Simulation summary

## Pt [Fm-3m], S migration by the interstitial mechanism
r2SCAN+rVV10 on rescaled r2SCAN geometries results
remark: not checked against measurements; run without spin, though r2SCAN would give the crystal moments; the small cell strains the interstitial, raising its energy; the small cell strains the saddle, raising its energy
E_m (3D diffusion, without ZPE): 0.96 eV
E_m for 3D diffusion (incl. r2SCAN ZPE): 0.93 eV

## CF2 on the GaAs(100)-(2×2):As-S dimer surface, coverage 0.78 per nm², reacted: its C on 1 As and 1 S, inserted into a surface bond, and in the surface 1 As-S bond opened
HSE06-D3//r2SCAN+rVV10 results
remark: not checked against measurements; other products may be lower
adsorption energy with surface reaction, referenced to the gas-phase molecule (exothermic negative): -2.02 eV

## aqueous conversion of [Co(C6H15NO3)(H2O)2]²⁺ (distorted octahedral, quartet, ligand bound by 3 alcohol OH and 1 amine N, protonated at coordinated alcohol O ×3) to [Co(C6H15NO3)(H2O)5]²⁺ (octahedral, quartet, ligand bound by 1 alcohol O, protonated at alcohol O ×2 and amine N), balanced by liquid water; ligand, in any protonation state: triethanolamine
LC-ωPBE-D3(BJ)/SMD//B3LYP-D4 with no outer waters results
remark: not checked against measurements
standard Gibbs energy change at 25 °C: 54.7 kJ mol⁻¹

## F/Si(110) at a coverage of one F on every top-layer Si atom, etch step H(g) → H (on the site's own Si), with the surface's Si-Si parted (the first reaction of H• near the Si-Si back bond of (*Si)(*SiF)SiF2; once the site has reacted with 1 F2), in-plane cell area of 1.25 nm²
HSE06-D3(BJ)//r2SCAN+rVV10 with a ωB97M-V cluster correction results
remark: not checked against measurements
energy change on forming the product from the separated reactants: -1.28 eV

## cation-codoped polar orthorhombic HfO2 containing La (6.25% of cation sites) and Nb (6.25% of cation sites), (001)-oriented film at +2% epitaxial strain, biaxial, one Hf28La2Nb2O64 special quasirandom structure, uniform switching through the t-phase
r2SCAN+rVV10 results
remark: not checked against measurements; the tetragonal structure is distorted
E_reversed − E_initial (dopants fixed in place): -5.5 meV per formula unit
spontaneous polarization P_s (half the switched charge along c): 43.4 μC/cm2

## amorphous ZrSiO4 network, reaction Si-O + H2 → Si-H + H-O of one molecule with one Si-O bond, at the transition state, for one typical 1.67 Å Si–O bond, with the attacked Si bonded to 4 O and the leaving O to 1 Si and 2 Zr at 126° and 129° to the bond
r2SCAN+rVV10 results
remark: a learned potential made the glass
QTAIM charge of the attacked Si center: 3.16 e
Bader charge of the leaving oxygen: -1.28 e
atoms-in-molecules (AIM) net charge of the molecule's attacking hydrogen: -0.31 e
partial charge (Bader) on the transferred H: 0.24 e

## amorphous In-Ga-Zn oxide (In:Ga:Zn = 1:2:1), O atom (neighbours Ga at 1.84 Å (which has 5 O), Ga at 1.86 Å (4 O), In at 2.15 Å (5 O)), defect-free, quenched sample 6, 1 eV broadening, energy scale calibrated to ZnO's measured peak
LAK with a full core hole on r2SCAN geometries results
remark: such values missed their lab check; a learned potential made the glass
leading-edge position of the O K-edge XAS at σ_abs = 0.25 Mb: 532.55 eV
O K-edge XAS centroid (528–548 eV): 538.56 eV
O K-edge NEXAFS peak position (1st of 3): 534.3 eV
O K-edge absorption peak energy (2nd of 3 peaks): 536.2 eV
O K-edge absorption peak energy (3rd of 3 peaks): 547.2 eV

## the transition state of the gas-phase protolysis Ti(N(CH3)2)3Cp + HCOOH → Ti(N(CH3)2)2(HCOO)Cp + HN(CH3)2, singlet path, step 2 of 2
ωB97X-D3(BJ) results
r_Ti–N (bond cleaved in the reaction): 2.16 angstrom
Mayer bond order of the Ti–N bond broken in the reaction: 0.56
r_H–O (bond cleaved in the reaction): 1.68 angstrom
Mayer bond order of the H–O bond broken in the reaction: 0.26
distance between the Ti and O atoms that become bonded in the reaction: 3.12 angstrom
Mayer bond order (MBO) of the Ti–O bond created during the reaction: 0.11

## a free-standing (-111) film of 6 cation layers cut from monoclinic (P21/c) Hf0.5Zr0.5O2, Hf and Zr in alternate planes, bare, doped with 2 Dy for Hf and 1 O vacancy per 44 Å² cell, dopants in the outermost cation layer
one-shot HSE06 on r2SCAN+rVV10 orbitals and geometries results
remark: not checked against measurements; the k-mesh can miss a band edge; 4f levels left out
depth of the valence band maximum below the vacuum level of the face near the dopants: 6.49 eV
energy from the valence band maximum to the vacuum level at the far face: 7.59 eV
electron affinity of the surface near the dopants: 1.50 eV
electron affinity (E_vac − E_C), far face: 2.60 eV
calculated band gap (counting any surface states): 4.99 eV

## bare Ir(111), ordered monolayer of the amine C18H39N (R-NH2 → RNH2*, R = octadecyl), 3.93 molecules per nm², 1 per cell
optB88-vdW on rev-vdW-DF2 geometries results
remark: this kind of calculation missed its lab check; such changes were mostly too negative; noisy by about 0.05 eV
ΔΦ: -3.10 eV

## a-HfO2 surface at a coverage of 6.7 OH/nm², loss peak (mostly the O-H stretch of OH bonded to two Hf) in the infrared difference spectrum (after less before, reacting groups only, field normal to the surface, 20 cm-1 line width) of the step O-H* + O-HfCl3* → (O)2HfCl2* + HCl (earlier: HfCl4 binds at O-H and loses Cl as HCl), simulation cell of 1.2 nm²
r2SCAN+rVV10 results
remark: such values missed their lab check in r2SCAN+rVV10; one small patch, and a learned potential made the glass; the product may have lower forms
harmonic frequency: 3808 cm-1

## low quartz (silica), Al–Na defect pair (Al_Si–Na_i), charge +1, spin 1/2, about C1 symmetry, nucleus: Si with 4 O at 1.60 to 1.62 Å, 3.57 Å from the atom with the most spin
HSE06 results
remark: HSE06, which gave the structure, may spread the hole too far; the isotropic part lacks core polarization
isotropic part of the ²⁹Si hyperfine tensor: 10.4 MHz
anisotropic ²⁹Si hyperfine constant b (A∥ = a + 2b): -0.40 MHz